First-principles data

| Formula | Case | Functional | Remark | Result |
|---|---|---|---|---|
| Si(111), with one H on each top Si atom | etch step Cl2(g) → Cl (on a further Si) + Cl (on a further Si), with the surface's Si-Si and Si-Si and Si-H parted (the first reaction of Cl2 near the Si-Si back bond of (*Si)2SiCl2; once the site has reacted with 1 HCl), 1.15 nm² cell | transition-state theory on RPBE//r2SCAN+rVV10 | r2SCAN+rVV10 missed its lab check on barriers; another bond may react more easily | log10 of the rate of crossing the barrier in s⁻¹ (from the gas at 1 Torr, per free site, 25 °C) -12.7; log10 of the rate of crossing the barrier in s⁻¹ (from the gas at 1 Torr, per free site, 250 °C) -5.9; log10 of the rate of crossing the barrier in s⁻¹ (from the gas at 1 Torr, per free site, 600 °C) -2.0 |
| α-cristobalite SiO2(101) with 4.9 single Si-OH groups per nm² | reaction O-Hf(NEtMe)3* + H2 → O-HfH(NEtMe)2* + HNEtMe (co-reactant's ligand exchange; following O-H* + Hf(NEtMe)4 → O-Hf(NEtMe)3* + HNEtMe; the grafted Hf is bonded to one O and one OH of the surface), cell cross-section 1.63 nm² parallel to the surface | transition-state theory on rev-vdW-DF2//r2SCAN+rVV10 | r2SCAN+rVV10 missed its lab check on barriers; a lower path may exist; the products lie above the transition state | log10 of the rate of crossing the barrier in s⁻¹ (from the gas at 1 Torr, per free site, 100 °C) -10.8; log10 of the rate of crossing the barrier in s⁻¹ (from the gas at 1 Torr, per free site, 200 °C) -7.7; log10 of the rate of crossing the barrier in s⁻¹ (from the gas at 1 Torr, per free site, 300 °C) -5.8; log10 of the rate of crossing the barrier in s⁻¹ (from the gas at 1 Torr, per free site, 400 °C) -4.4 |